Simulation summary

Task: estimate the r2SCAN result for Al2 Ge1 N4 Zn1 [I-42m, #121].
Answer: mean phonon frequency (Zn) 195 cm-1, mean phonon frequency (Al) 432 cm-1, mean phonon frequency (Ge) 285 cm-1 and mean phonon frequency (N) 613 cm-1

Task: estimate the r2SCAN result for Mg1 Mn1 Mo2 N4 [P2/c, #13].
Answer: mean on site force constant (Mg) 182 N/m, mean on site force constant (Mn) 115 N/m, mean on site force constant (Mo) 575 N/m and mean on site force constant (N) 260 N/m

Task: estimate the r²SCAN+rVV10 and r²SCAN result for SbPS [P1] (remark: signs depend on the cell's orientation).
Answer: piezoelectric strain coefficient (d31) -10.0 pC/N, piezoelectric strain coefficient (d32) -2.7 pC/N, piezoelectric strain coefficient (d33) 14.6 pC/N, piezoelectric strain coefficient (d34) 15.9 pC/N, piezoelectric strain coefficient (d35) -4.2 pC/N and piezoelectric strain coefficient (d36) -7.9 pC/N

Task: estimate the r2SCAN result for As8 Ga7 In1 [F-43m, #216].
Answer: highest phonon frequency 279 cm-1, highest longitudinal phonon frequency at gamma 279 cm-1, mean phonon frequency 176 cm-1, Debye temperature of the mean phonon frequency 338 K, widest phonon gap 0 cm-1 and zero point energy 32.7 meV/atom